Calculated properties

## Ba4MnFeNbSbO12 (space group P42mc)
r2SCAN results
largest site-resolved magnetic moment: 3.85 μB
magnetization: 0.00 T
energy of the lowest non-ferromagnetic order relative to the ferromagnetic state: -54 meV per magnetic atom